A (101) slab of Rb2TeBr4I2 (space group I4/m) (12.7 Å thin film) was studied in GW (G0W0 from PBEsol), where its calculated E_gap equals 3.80 eV.

Within HSE06 hybrid DFT, a (10-10) slab of AlY6Te2 (space group P-62m) (14.2 Å thin film) is found to have a calculated E_gap of 0.00 eV.

A (11-20) slab of AcCsS2 (space group R-3m) (4.4 Å thin film) was studied in HSEsol, where its calculated E_gap equals 3.44 eV.

Within HSE06 hybrid DFT, a (010) slab of SnNiAuIn (space group C2/m) (6.2 Å thin film) is found to have a calculated E_gap of 0.00 eV.

ordered Hg0.25Mg0.625Cd0.125Te (space group Pm) was studied in DFT (PBEsol), where its calculated E_gap equals 0.62 eV.

A (100) slab of B3N2As (space group I-4m2) (8.5 Å thin film) was studied in LAK, where its calculated E_gap equals 0.00 eV.

Al2SiSe (space group I-42d) was studied in HSE06 hybrid DFT, where its calculated E_gap equals 1.78 eV.

A (110) slab of SnCuPdSc (space group F-43m) (9.1 Å thin film) was studied in DFT (PBEsol), where its calculated E_gap equals 0.00 eV.

Within HISS, a (010) slab of NbRhO4 (space group P2/c) (5.7 Å thin film) is found to have a calculated E_gap of 3.63 eV.

Within r²SCAN+SOC, the (10-10) surface of SrMgAl4 (space group P6/mmm) (16.1 Å film) is found to have a calculated E_gap of 0.00 eV.

The (100) surface of Cs2NiH4 (space group I4/mmm) (12.2 Å film) was studied in HSEsol, where its calculated E_gap equals 2.65 eV.

The (010) surface of TiCu2 (space group Cmcm) (11.3 Å film) was studied in DFT-LDA, where its calculated E_gap equals 0.00 eV.

A (110) film of CuSc2S (thickness ≈ 10 Å, indices referred to the ordered cell, Lu substituted for the outermost Sc) was studied in HSE06 hybrid DFT, where its calculated E_gap equals 0.00 eV.

The (010) surface of La6PSb5 (space group C2/m) (20.3 Å film) was studied in HSE06 hybrid DFT, where its calculated E_gap equals 0.00 eV.

A (101) slab of Cu2CoSc3 (space group P4/mmm) (9.0 Å thin film) was studied in HSE06 hybrid DFT, where its calculated E_gap equals 0.00 eV.

A (010) slab of barium azide (space group P21/m) (4.3 Å thin film) was studied in HISS, where its calculated E_gap equals 5.27 eV.

Mo2Ti (space group I4/mmm) was studied in r2SCAN meta-GGA, where its calculated E_gap equals 0.00 eV.

A (11-20) slab of In4HgAs4Se (space group R3m) (6.5 Å thin film) was studied in HSE06 hybrid DFT, where its calculated E_gap equals 1.22 eV.

Al2BaTe4 (space group P4/nbm) was studied in GW (G0W0 from PBEsol), where its calculated E_gap equals 2.44 eV.

The (110) surface of ZrAg4 (space group I4/m) (9.2 Å film) was studied in DFT-LDA, where its calculated E_gap equals 0.00 eV.

Within HISS+SOC, a (010) slab of B3PAsSb (space group Cm) (8.5 Å thin film) is found to have a calculated E_gap of 1.60 eV.

The (11-20) surface of Sr2CN2F2 (space group P-3m1) (8.0 Å film) was studied in HISS, where its calculated E_gap equals 4.27 eV.

Within HSE06 hybrid DFT, Pt7ZrSi2 (space group I4/mmm) is found to have a calculated E_gap of 0.00 eV.

Pd2CuBaO4 (space group Ama2) was studied in r2SCAN meta-GGA, where its calculated E_gap equals 0.00 eV.